Na₄Be₄AsP₃ [No. 107], at p = 3 GPa | DFT-r2SCAN | lowest optical phonon at the zone centre (negative if imaginary): 146.4 cm⁻¹ | mean electronic relative permittivity: 6.807 | long-wavelength refractive index (mean over directions): 2.609
SrAl₃Si [No. 107] | DFT-HSE06 | lowest optical phonon at the zone centre (negative if imaginary): 117.8 cm⁻¹
Fe₂RuZn₃ [No. 123] | SevenNet-l3i5 (machine-learned potential) (remark: doubtful: it relaxed to a cell whose proportions differ from the given one's by over 8%) | lowest optical phonon at the zone centre (negative if imaginary): 95.46 cm⁻¹
CdI2-type SiS₂ [No. 164] | rev-vdW-DF2 | lowest optical phonon at the zone centre (negative if imaginary): 229.1 cm⁻¹ | mean lattice thermal conductivity at 300 K: 22.38 W/(m K) | lattice thermal conductivity across the c axis at 300 K: 32.17 W/(m K) | lattice thermal conductivity along the c axis at 300 K: 2.785 W/(m K) | mean lattice thermal conductivity at 300 K with a single isotope of each element: 22.67 W/(m K)
Ti₅MoCo₄ [No. 123], ε_biax = +1.5% in the (110) plane | EAM (force field) | lowest optical phonon at the zone centre (negative if imaginary): 69.26 cm⁻¹
Ta₆VCr₂Co₃ [No. 71] | DFT-PBEsol | lowest optical phonon at the zone centre (negative if imaginary): 95.40 cm⁻¹
Nb₂PtPd₃ [No. 25] | DFT-r2SCAN | lowest optical phonon at the zone centre (negative if imaginary): 74.09 cm⁻¹
ordered Cd₀.₈Hg₀.₂Te [No. 119] | DFT-PBEsol | lowest optical phonon at the zone centre (negative if imaginary): 22.81 cm⁻¹ | mean lattice thermal conductivity at 300 K: 2.057 W/(m K) | lattice thermal conductivity across the c axis at 300 K: 2.277 W/(m K) | mean lattice thermal conductivity at 300 K with a single isotope of each element: 2.071 W/(m K)
SeS [P1], +1.5% biaxial strain in the (010) plane | rVV10 (remark: doubtful: it relaxed to a cell whose proportions differ from the given one's by over 8%) | lowest optical phonon at the zone centre (negative if imaginary): 70.50 cm⁻¹
CdAlGaSe₃Te [No. 1], ε_biax = +3% in the (100) plane | DFT-r2SCAN | lowest optical phonon at the zone centre (negative if imaginary): 57.80 cm⁻¹ | mean electronic relative permittivity: 6.368 | long-wavelength refractive index (mean over directions): 2.523
NbPtS₂Se₂ [No. 164] | r2SCAN+D3(BJ) | lowest optical phonon at the zone centre (negative if imaginary): 28.45 cm⁻¹
K₂Cd₂OSe₂ [No. 12], ε_biax = +1.5% in the (010) plane | DFT-HSE06 | lowest optical phonon at the zone centre (negative if imaginary): 60.62 cm⁻¹
CaMgIn2 [Fm-3m] | DFT-r2SCAN | lowest optical phonon at the zone centre (negative if imaginary): 78.32 cm⁻¹
YInCu₂Te₄ [No. 10] | DFT-r2SCAN | lowest optical phonon at the zone centre (negative if imaginary): 36.04 cm⁻¹
InScAl₃N₅ [No. 160], -1.2% uniaxial strain parallel to [0001] | DFT-r2SCAN | lowest optical phonon at the zone centre (negative if imaginary): 70.35 cm⁻¹ | mean electronic relative permittivity: 5.224 | long-wavelength refractive index (mean over directions): 2.286 | birefringence (extraordinary less ordinary index): -0.044
HfAg₂In [No. 10] | DFT-r2SCAN (remark: doubtful) | lowest optical phonon at the zone centre (negative if imaginary): 37.10 cm⁻¹
β-NiMn, +4.5% uniaxial strain parallel to [111] | MEAM (force field) | lowest optical phonon at the zone centre (negative if imaginary): 270.0 cm⁻¹
LuHTeSe [No. 6] | rVV10 | lowest optical phonon at the zone centre (negative if imaginary): 34.53 cm⁻¹
BiSbTe₂S [No. 10] | rVV10 | lowest optical phonon at the zone centre (negative if imaginary): 37.61 cm⁻¹
FePb₂ [No. 136] | DFT-PBEsol (remark: not the ground state) | lowest optical phonon at the zone centre (negative if imaginary): 20.95 cm⁻¹
SiSe2 [Fdd2], on the lattice of GeSe2 | MACE-MPA-0 (machine-learned potential) | lowest optical phonon at the zone centre (negative if imaginary): 24.82 cm⁻¹
Sc₃CoIn₂ [No. 123], ε_biax = -2.4% in the (110) plane | DFT-r2SCAN | lowest optical phonon at the zone centre (negative if imaginary): 78.92 cm⁻¹
Ga2Al2As3Sb [Fmm2] | GFN1-xTB (tight binding) | lowest optical phonon at the zone centre (negative if imaginary): 40.75 cm⁻¹
SrYAgSe₃ [No. 63] | PET-MAD-S 1.6 (machine-learned potential) | lowest optical phonon at the zone centre (negative if imaginary): 42.60 cm⁻¹
LuTiGe₄ [No. 38] | DFT-PBEsol (remark: doubtful: it relaxed to a cell whose proportions differ from the given one's by over 8%) | lowest optical phonon at the zone centre (negative if imaginary): 90.91 cm⁻¹
LuRh₂PtB [No. 123] | DFT-HSE06 | lowest optical phonon at the zone centre (negative if imaginary): 91.69 cm⁻¹
Cu₃S₂ [No. 155] | MACE-MPA-0 (machine-learned potential) | lowest optical phonon at the zone centre (negative if imaginary): 97.66 cm⁻¹
CaMg₂Cu₄ [No. 139] | DFT-PBEsol | lowest optical phonon at the zone centre (negative if imaginary): -39.44 cm⁻¹
Y₂HfN [No. 71] | DFT-r2SCAN | lowest optical phonon at the zone centre (negative if imaginary): 129.4 cm⁻¹
Cd₂Au₃Si [No. 166] | DFT-PBEsol | lowest optical phonon at the zone centre (negative if imaginary): -55.31 cm⁻¹
HfCo₃B [No. 221] | DFT-PBEsol | lowest optical phonon at the zone centre (negative if imaginary): 126.4 cm⁻¹
Ca₂H₂BrI [No. 99], in the unit cell of Sr₂H₂BrI | DFT-r2SCAN | lowest optical phonon at the zone centre (negative if imaginary): 52.13 cm⁻¹ | mean electronic relative permittivity: 3.769 | long-wavelength refractive index (mean over directions): 1.941 | birefringence (extraordinary less ordinary index): -0.050